{"formula": "rhombohedral ZnInGaO4", "sg": "R3m, rhombohedral", "case": "Au_Ga, ordered model, charge q = 0", "xc": "HSE06", "on-site force constant of Au (softest direction) [eV/Å²]": 7.7, "on-site force constant of Au (intermediate direction) [eV/Å²]": 32.0, "on-site force constant of Au (stiffest direction) [eV/Å²]": 39.4}